Computed values

crystal & symmetry & system & theory & result \\
\hline
CsInO2 & P63/mmc & (11-20) surface, 3.4 Å film & LAK & electron affinity 1.86 eV \\
(100) ordered W0.5Mo0.5 surface & Cmmm & 7.9 Å film & SevenNet-0 (machine-learned potential) & γ_surf 4.49 J m-2 \\